Calculated properties

Q: What does r2SCAN give for Al3GaLa2Pd4 [P-4m2, #115] (remark: doubtful)?
A: The electronic density of states near the Fermi level (within about 0.2 eV) is 0.700 states/eV per atom.

Task: estimate the SCAN result for HfN2Ru2Ti [Pm, #6].
Answer: electronic density of states near the Fermi level (within about 0.2 eV) 0.338 states/eV per atom

Task: estimate the SOGGA result for Cr4Nb5 [I4/mmm, #139] (fixed V5Cr4 cell).
Answer: electronic density of states near the Fermi level (within about 0.2 eV) 0.577 states/eV per atom

Task: estimate the LDA result for AlCu4La5 [P4/mmm, #123] (remark: doubtful).
Answer: electronic density of states near the Fermi level (within about 0.2 eV) 0.936 states/eV per atom

Task: estimate the WC result for LuP5Y4 [I4/m, #87] (biaxially strained by +3% in the (001) plane).
Answer: electronic density of states near the Fermi level (within about 0.2 eV) 0.105 states/eV per atom

Q: What does HSE06 give for FeHfSi [P4/nmm, #129]?
A: The electronic density of states near the Fermi level (within about 0.2 eV) is 0.322 states/eV per atom, the Hill shear modulus is 101.0 GPa, the Hill-averaged Young's modulus is 249.8 GPa, the second-order elastic constant C11 is 310.1 GPa, the second-order elastic constant C12 is 97.00 GPa and the second-order elastic constant C13 is 85.88 GPa.

Q: What does optB88-vdW give for rock-salt CTi [Fm-3m, #225] (-0.5% [110] uniaxial strain)?
A: The electronic density of states near the Fermi level (within about 0.2 eV) is 0.146 states/eV per atom.

Q: What does PBEsol give for InAl2GaN3As [Pm]?
A: The electronic density of states near the Fermi level (within about 0.2 eV) is 0.069 states/eV per atom.

Task: estimate the PBEsol+SOC result for Au6InSr2 [Fm-3m, #225] (remark: doubtful).
Answer: electronic density of states near the Fermi level (within about 0.2 eV) 0.271 states/eV per atom

Q: What does optB88-vdW give for BaIn4IrRh2 [R-3m, #166] (biaxially strained by +1.5% in the (11-20) plane)?
A: The electronic density of states near the Fermi level (within about 0.2 eV) is 0.536 states/eV per atom.

Q: What does HSE06 give for Ce2Ir3PdSi4 [P-4m2, #115] (at 5 GPa)?
A: The electronic density of states near the Fermi level (within about 0.2 eV) is 0.427 states/eV per atom, the spin polarization near EF is 6.89 % and the largest local spin magnetic moment μ_spin is 0.927 μB.

Task: estimate the PBEsol result for S4Sn3Zn [R-3m, #166].
Answer: electronic density of states near the Fermi level (within about 0.2 eV) 0.090 states/eV per atom

Q: What does HSE06 give for NiSe4Y5 [I4/m, #87] (biaxially strained by +0.8% in the (001) plane)?
A: The electronic density of states near the Fermi level (within about 0.2 eV) is 0.567 states/eV per atom, the strain energy per atom is 1.598 meV/atom and the mean biaxial stress (tension positive) is 1.284 GPa.

Task: estimate the LDA result for CoCu5Pd3 [Imm2, #44] (at 20 GPa).
Answer: electronic density of states near the Fermi level (within about 0.2 eV) 0.885 states/eV per atom, spin polarization near EF -65.39 % and largest local spin magnetic moment μ_spin 1.560 μB

Task: estimate the r2SCAN result for AgCoInSb [Pmn21, #31] (fixed CoNiInSb cell).
Answer: electronic density of states near the Fermi level (within about 0.2 eV) 0.416 states/eV per atom

Q: What does MS1 give for IrSn2 [Fm-3m] (-1.5% biaxial strain in the (110) plane)?
A: The electronic density of states near the Fermi level (within about 0.2 eV) is 0.399 states/eV per atom, the Fermi velocity averaged over the Fermi surface is 7.827 10⁵ m/s, the strain energy per atom is 5.151 meV/atom and the mean biaxial stress (tension positive) is -2.382 GPa.